DFT results

formula & symmetry & case & method & remark & result \\
\hline
(010)-oriented Hf3Sc2YN6 surface & C2/m & 4.8-Å-thick slab & hybrid DFT (HSE06) & doubtful: it includes the strain energy of another functional's geometry & surface energy 3.32 J/m² \\
CuLi5O4 & C2/m & - & PBEsol+DMFT & - & largest lasting moment of a d shell in the paramagnet 0.029 μB; largest instantaneous moment of a d shell 0.817 μB \\
CsCaSbCl6 & P312 & - & DFT (PBEsol) & - & mean electron mass 1.25 electron masses \\
Pt3Sn & P63/mmc & (0001) surface, 4.6 Å film & PET-OMat-S (machine-learned potential) & - & surface energy 1.02 J/m² \\
Ta2CaO6 & C2/m & neutral Ta on the Ca site (Ta(Ca)), relative to the pure elements, supercell of 36 atoms & DFT (PBEsol) & - & defect formation energy 5.50 eV \\
Cr2PdTe6 & P-31m & sheet, 1 layer & PBEsol+SOC & - & net moment 0.57 μB per atom \\
SrCrMn2F8 & Cmmm & (100) surface, 3.5 Å film & r2SCAN+rVV10 & not the ground state & surface energy 0.64 J/m² \\
Al4In3P2As5 & P1 & - & r2SCAN+D3(BJ)-ATM & - & calculated widest gap near the Fermi level 1.710 eV; calculated gap between filled and empty levels 1.710 eV \\